When the Si-C pair (Si on Ru's site and interstitial C) in hexagonal Ru [P6_3/mmc, hexagonal] (96-site supercell, 3.37 Å apart, sharing 3 host neighbours, C beside 6 Ru) is calculated with r2SCAN, the d_min(C-Ru) is 2.00 Å.